Simulation summary

The reaction SiH3CH3(g) → SiH2CH3* + H* (dissociative adsorption) at the two atoms of the upper terrace's last dimer (bare Si and bare Si) on clean Si(001)-2×1 with rebonded SB steps (4.73 nm² cell) was studied in transition-state theory on rev-vdW-DF2//r2SCAN+rVV10 (remark: r2SCAN+rVV10 missed its lab check on barriers; a structure isn't fully relaxed; the steps were kept buckled, though a level form with spins is lower in some methods), where its log10 of the rate constant of crossing the barrier in s⁻¹ (from the adsorbed state, 400 °C) equals 10.1, its log10 of the rate constant of crossing the barrier in s⁻¹ (from the adsorbed state, 600 °C) equals 10.6, its log10 of the rate constant of crossing the barrier in s⁻¹ (from the adsorbed state, 800 °C) equals 10.9 and its log10 of the rate constant of crossing the barrier in s⁻¹ (from the adsorbed state, 1000 °C) equals 11.1.
Within transition-state theory on r2SCAN+rVV10, the reaction O-H* + O-Zr(NEtMe)3* → (O)2Zr(NEtMe)2* + HNEtMe (later ligand exchange; following O-H* + Zr(NEtMe)4 → O-Zr(NEtMe)3* + HNEtMe; the grafted Zr is bonded to one O of the surface) on OH-covered a-SiO2 with 4.1 OH nm⁻² (1.45 nm² surface cell) (remark: this method missed its lab check on barriers; may be largely strain; one patch of a glass that a learned potential made) is found to have a log10 of the rate constant of crossing the barrier in s⁻¹ (100 °C) of 11.5, a log10 of the rate constant of crossing the barrier in s⁻¹ (200 °C) of 11.9, a log10 of the rate constant of crossing the barrier in s⁻¹ (300 °C) of 12.1 and a log10 of the rate constant of crossing the barrier in s⁻¹ (400 °C) of 12.2.